First-principles data

When PuNpO<sub>6</sub> (No. 2) is calculated with r2SCAN+rVV10, the magnetic moment per atom is 0.0 μB per atom.